[r²SCAN] Ta2VFe3 (R-3m, #166): shear modulus = 90.7 GPa, Young's modulus = 237 GPa, Poisson ratio = 0.31, density = 11.7 g/cm³, hydrostatic bulk modulus = 206 GPa, universal anisotropy index = 0.44
[r²SCAN] Y2CoZn16 (R3m): shear modulus = 55.9 GPa, Young's modulus = 140 GPa, Poisson ratio = 0.26, density = 7.32 g/cm³, hydrostatic bulk modulus = 96.0 GPa, universal anisotropy index = 0.05